{"formula": "ZrFeNi3Pd", "sg": "R3m", "xc": "r2SCAN-L", "remark": "doubtful: it includes the strain energy of another functional's geometry", "mixing enthalpy with respect to F-43m ZrFeNi4 and F-43m ZrFePd4 [meV atom⁻¹]": -0.432}
{"formula": "ZrFeNiPd3", "sg": "R3m", "xc": "r2SCAN-L", "remark": "doubtful: it includes the strain energy of another functional's geometry", "mixing enthalpy with respect to F-43m ZrFeNi4 and F-43m ZrFePd4 [meV atom⁻¹]": -4.605}